Compound	Symmetry	Case	Method	Remark	Result
indium zinc oxide (amorphous, 1 In per 5 Zn)	-	O atom (neighbours Zn at 1.95 Å (which has 4 O), Zn at 1.96 Å (5 O), Zn at 1.99 Å (4 O), In at 2.15 Å (4 O); 3.33 Å from the defect) at an O vacancy holding one H (charge 0; as H on metal; the missing O was bonded to 2 In and 1 Zn; nearest metals Zn at 2.0 Å, In at 2.1 Å, In at 2.6 Å, Zn at 2.8 Å and Zn at 3.0 Å)	LAK on r²SCAN geometries	a learned potential made the glass; it may ionize in a larger cell; this form is never the stable one in HSE06	s-orbital spin population in the atom's PAW sphere 0.003 electrons; on-site p spin magnetisation within the PAW radius 0.036 electrons
RuSi	Pm-3m	free-standing 0.87 nm diameter [111] nanowire, 24 atoms per repeat, as Ru12Si12	DFT (r2SCAN)	-	mean relative bond-length change Δd/d0 on relaxing the ideal bulk-truncated structure -1.8 %; maximum wire width measured from nucleus to nucleus 6.9 Å